Computed values

[r2SCAN+rVV10] DyGe2Ir (Immm): mean atomic volume = 18.6 Å³ per atom
[optB86b-vdW] I2PdSe (P-1): mean atomic volume = 29.2 Å³ per atom
[r2SCAN+rVV10] GeH6K2O6 (R-3): mean atomic volume = 9.4 Å³ per atom
[PBEsol] Heusler InNi2Zr: mean atomic volume = 15.1 Å³ per atom